r2SCAN+rVV10 gives rhombohedral Y$_{8}$As$_{3}$PTe$_{4}$ (space group R$\bar{3}$m, rhombohedral) a V$_{zz}$(As) of 0.69 ×10²¹ V/m², an EFG asymmetry parameter η at the As site of 0.53, a magnitude of e²qQ/h at the As site of 5.17 MHz, a highest pure quadrupole resonance frequency of arsenic of 2.71 MHz, a V$_{zz}$(P) of 0.33 ×10²¹ V/m² and an EFG asymmetry parameter η at the P site of 0.00.
r2SCAN+rVV10 gives monoclinic C$_{10}$H$_{16}$BrN$_{3}$ (space group Cc, monoclinic) a V$_{zz}$(Br) of 4.13 ×10²¹ V/m², an EFG asymmetry parameter η at the Br site of 0.51, a magnitude of e²qQ/h at the Br site of 30.8 MHz and a highest pure quadrupole resonance frequency of bromine of 16.1 MHz.